Computed values

Q: What does r2SCAN+U with the gap of HSE06, with independent particles give for double perovskite MoNiBa2O6 (gap: HSE06, wavelength: 250, period: 100, width: 30, height: 150)?
A: The index of refraction of the film at 250 nm is 3.28 and the thin-film extinction coefficient (k) at λ = 250 nm is 1.54.